the gas-phase reaction NHCHCHNH → NHCHCN + H2 was studied in transition-state theory on PBE0-D3(BJ) with Lindemann falloff (remark: the same calculation in ωB97M-V missed its lab check on main-group rates), where its log10 of the rate constant in s⁻¹ (300 °C, in 100 Pa of N2) equals -22.0.

the gas-phase reaction Mo((CH3)3CN)2(N(CH3)2)2 → MoH((CH3)3CN)2(N(CH3)2) + CH3NCH2 was studied in transition-state theory on r2SCAN-D4//PBE0-D3(BJ) with Lindemann falloff (remark: the same calculation in ωB97M-V missed its lab check on main-group rates), where its log10 of the rate constant in s⁻¹ (300 °C, in 100 Pa of N2) equals -4.8.